the gas-phase dissociative electron attachment e⁻ + InMe2(tBu) → InMe2⁻ + tBu was studied in r²SCAN-D4//ωB97X-D3(BJ) (remark: not checked against measurements), where its 0 K thermochemical threshold energy equals 0.68 eV.
Within ωB97M-V//ωB97X-D3(BJ), electron-impact ion-pair formation of Ni⁺ and O⁻ from gas-phase NiO (remark: not checked against measurements; unsure, as CCSD(T) disagrees; the double hybrid and the other functionals disagree) is found to have a 0 K thermochemical threshold energy of 9.68 eV.
the gas-phase dissociative electron attachment e⁻ + Ta(O)Me → TaMe + O⁻ was studied in B2GP-PLYP-D3(BJ)//ωB97X-D3(BJ) (remark: not checked against measurements), where its 0 K thermochemical threshold energy equals 6.75 eV.
Within B2GP-PLYP-D3(BJ)//ωB97X-D3(BJ), the Br⁻ + GaBr₂⁺ ion-pair channel of gas-phase GaBr₃ under electron impact (remark: not checked against measurements) is found to have a 0 K thermochemical threshold energy of 8.03 eV.
the Br⁺ + CN⁻ ion-pair channel of gas-phase BrCN under electron impact (parent molecule: cyanogen bromide) was studied in PBE0-D3(BJ)//ωB97X-D3(BJ) (remark: not checked against measurements), where its 0 K thermochemical threshold energy equals 11.83 eV.
Within PBE0-D3(BJ)//ωB97X-D3(BJ), the gas-phase dissociative ionization e⁻ + SiMe3(iPr) → SiMe3 + iPr⁺ + 2 e⁻ (remark: not checked against measurements) is found to have a 0 K thermochemical threshold energy of 10.77 eV.
dissociative electron capture by gaseous ZrOCl₂ to give ZrOCl⁻ and atomic chlorine was studied in CCSD(T)//ωB97X-D3(BJ) (remark: not checked against measurements), where its 0 K thermochemical threshold energy equals 3.35 eV.
the gas-phase dissociative electron attachment e⁻ + Mo(C2H4)(CO)2 → Mo(C2H4)(CO)⁻ + CO was studied in ωB97M-V//ωB97X-D3(BJ) (remark: not checked against measurements; a ground state's spin is unsure), where its 0 K thermochemical threshold energy equals 1.23 eV.
the AsCl₃ + O⁻ channel of DEA to gaseous AsOCl₃ was studied in PBE0-D3(BJ)//ωB97X-D3(BJ) (remark: not checked against measurements), where its 0 K thermochemical threshold energy equals 1.51 eV.
Within CCSD(T)//ωB97X-D3(BJ), the ionizing collision of an electron with a free InO molecule yielding In + O⁺ + 2e (remark: not checked against measurements) is found to have a 0 K thermochemical threshold energy of 16.79 eV.
the gas-phase reaction e + YOCl → YO + Cl⁺ + 2e was studied in r²SCAN-D4//ωB97X-D3(BJ) (remark: not checked against measurements), where its 0 K thermochemical threshold energy equals 17.78 eV.
dissociative electron capture by gaseous GeH₂I₂ to give GeH₂I⁻ and atomic iodine was studied in ωB97M-V//ωB97X-D3(BJ) (remark: not checked against measurements), where its 0 K thermochemical threshold energy equals 0.06 eV.